First-principles data

formula	system	functional	remark	number of electrons donated to the metal gate by the defect, Bader partitioning	shortest bond length of the Si atom, to O [Å]	charge state of the Si atom by Bader charge partitioning [e]
Si_Hf in the TaC(001)–m-HfO2(001)–TaC(001) capacitor stack	3.2 Å from the electrode's outer plane at interface 1, in the monoclinic HfO2, at a site bonded to 1 C + 5 O, 7.5×10¹³ per cm²	r2SCAN	one site in one model; the defect moves or rebonds away from this site; includes another atom's leaving its site	-0.68	1.660	2.02